First-principles data

| Formula | Space group | Theory | Bulk modulus B0 [GPa] |
|---|---|---|---|
| monoclinic MgAlSe2I | P2/m, monoclinic | PET-MAD-S 1.6 (machine-learned potential) | 34 |